Calculated properties

Formula, Symmetry, System, Theory, Remark, Surface energy [J/m2]
AuIn3O6, C2/m, (11-2) facet, DFT-r2SCAN, may be polar, 0.52
Ba4ZrN4, P-1, (10-1) facet, DFT-r2SCAN, -, 0.56